DFT results

formula & system & functional & remark & normal component of the HF kinetic energy after 13.3 fs [eV] & normal component of the HF kinetic energy after 28.3 fs [eV] & normal component of the HF kinetic energy after 44.8 fs [eV] & normal component of the HF kinetic energy after 65.8 fs [eV] & normal component of the HF kinetic energy after 92.8 fs [eV] & normal component of the HF kinetic energy after 125.8 fs [eV] \\
\hline
clean amorphous HfO$_{2}$ after addition of HF at 10.0 nm⁻² & recoil ejection of HF from the surface, kick along the outward normal to the group HF as a whole, which has 1 F-Hf bond to the surface and whose F lies 1.84 Å below the highest atom, 1.19 nm² cell at 0 K, one trajectory after a recoil of 1.57 eV & r2SCAN molecular dynamics & may be off, as the trajectory didn't conserve energy well; a learned potential made the glass & 1.35 & 1.07 & 0.77 & 0.47 & 0.28 & 0.19 \\